Calculated properties

Al4Si3O12 [C2/c] was studied in r²SCAN, where its energy of formation equals -3.09 eV per atom.

Within the study of a defect (r2SCAN+rVV10, against HSE06's band edges), H_i in Zn3BePoTe3 [R3m] is found to have a defect's formation energy in mid-gap, under the growth that favours it of 0.96 eV.

VBO4 [I-4] was studied in PBEsol, where its net moment equals 0.00 μB per atom.

Within r2SCAN+rVV10, CsIn2SbSe2 [P-4m2] is found to have a density of 5.28 g/cm³, an energy above competing phases of 75 meV/atom and a cohesive energy of 3.14 eV/atom.

Within r²SCAN, Be3InBP4 [P-43m] is found to have a net moment of 0.00 μB per atom.

BaCu3Ni4(P2O7)4 [P2] was studied in r2SCAN+U, where its net moment equals 0.00 μB per atom.

Nb3Re2Sb2 [I4/mmm] was studied in r²SCAN, where its density equals 10.36 g/cm³, its energy above competing phases equals 158 meV/atom, its cohesive energy equals 5.82 eV/atom and its states at Fermi level equals 0.70 per eV per atom.

Nb3Cl7 [Cmce] was studied in r2SCAN+rVV10, where its net moment equals 0.00 μB per atom.

Within r²SCAN, CaHfN2 [R-3m] is found to have a volume of 13.0 Å³ per atom.

Within r²SCAN, Ba2ZnP2 [Ibam] is found to have a shear modulus of 23 GPa and a Young's modulus of 58 GPa.

Within r²SCAN, MgScCrS4 [Imma] is found to have a volume of 20.2 Å³ per atom.

Y4Pd7Pt8 [P4/m] was studied in r²SCAN, where its volume equals 17.3 Å³ per atom.

KLa2SbTe2 [P-3m1] (start: r²SCAN) was studied in GW (G0W0 from r2SCAN), where its theoretical band gap equals 1.14 eV.

H_i in MgZrAs2 [I41/amd] was studied in r²SCAN, where its binding energy of one added H atom equals -0.93 eV, its volume that one added H atom takes up equals 2.1 Å³ and its change of the cell's net moment with one H atom added equals 0.00 μB.

Within r2SCAN+rVV10, the (112) surface of Pb2MoO4(SO4) [I-4] is found to have a surface energy of 0.51 J/m².

Sc2Zr5S13 [P-1] was studied in r2SCAN+rVV10, where its volume equals 23.0 Å³ per atom.